Calculated properties

Crystal; System; Method; Remark; Bader charge of the reacting As atom at the transition state [e]; Bader charge of the reacting In atom at the transition state [e]; Bader charge of the reacting Cl atom at the transition state [e]; Bader charge of the reacting H atom at the transition state [e]
clean In₀.₅Ga₀.₅As(110) surface; "etch step *Ga + *AsH2 + HCl(g) → *Ga-Cl + AsH3(g) (HCl turning AsH2 into AsH3, with its Cl going to Ga; once the site has reacted with 2 HCl), 1.46 nm² surface cell"; r²SCAN+rVV10; "the alloy is an ordered stand-in; charges from the smooth valence density"; 0.22; 0.72; -0.51; 0.16